crystal & space group & theory & remark & mixing enthalpy with respect to R3m Al$_2$CO and R3m Al$_2$CS [meV/atom] \\
\hline
Al$_8$C$_4$S$_3$O & R3m & PBE+D2 & doubtful: it includes the strain energy of another functional's geometry & 8.905 \\
Al$_4$C$_2$SO & Pm & MACE-MPA-0 (machine-learned potential) & - & -3.708 \\